DFT results

| Formula | Space group | Case | Functional | Cell volume per atom [Å³ per atom] |
|---|---|---|---|---|
| Cu2InAlTe4 | I-4 | -1.2% uniaxial strain along [110] | GGA-PBEsol | 28 |